Calculated properties

[PBEsol] Ir_2 cluster on OH/H-terminated Si(100)-(2×1) (one OH and one H per dimer, all OH on the same side of the dimer row), best structure found, including reacted configurations (remark: the same calculation in r2SCAN+rVV10 missed its lab check; an atom lies within the surface; it reacts with the surface, and a lower structure may well be missing): binding energy per atom against isolated adatoms (positive if bound) = 0.14 eV, energy per atom relative to the bulk metal = 0.96 eV, binding energy per atom against free atoms (positive if bound) = 7.41 eV
[RPBE] 3-atom molybdenum nucleus on the clean TiN(100) surface, lowest-energy isomer identified, without surface reaction (remark: the same calculation in r2SCAN+rVV10 missed its lab check): binding energy per atom against isolated adatoms (positive if bound) = 1.54 eV, energy to detach one atom as an isolated adatom = 2.05 eV, energy per atom relative to the bulk metal = 2.42 eV, binding energy per atom against free atoms (positive if bound) = 3.23 eV